With PBE+D3(BJ), we obtain for trigonal Sr3SiSe (P3m1, no. 156) a calculated smallest direct gap of 0.630 eV. Calculations on rhombohedral Pt2CsS3 (R-3m, no. 166) with r²SCAN yield an enthalpy of formation of -0.85 eV per atom. Calculations on rhombohedral LiHTaNbO6 (R3, no. 146) with SevenNet-0 (machine-learned potential) yield a V/N of 10.0 Å³/atom. With rVV10, we obtain for orthorhombic Hg2SSe (Amm2, no. 38) an enthalpy of formation of 0.02 eV per atom. Calculations on rhombohedral Zn2SeTe (R3m, no. 160) with WC yield an electron effective mass of 0.08 m₀. Calculations on monoclinic TaW3 (P2/m, no. 10) with GGA-PBE yield a Poisson's ratio (Voigt–Reuss–Hill average) of 0.303, an isotropic aggregate VP of 4.934 km s⁻¹, a polycrystalline transverse sound velocity of 2.623 km s⁻¹ and a ΘD (elastic) of 342.3 K. Calculations on rhombohedral InMg5 (R32, no. 155) with GGA-PBEsol yield an enthalpy of formation of -0.05 eV per atom. With LDA, we obtain for cubic NiSi2 (Fm-3m, no. 225) (+2.4% uniaxial strain parallel to [001]) a calculated band gap Eg of 0.00 eV.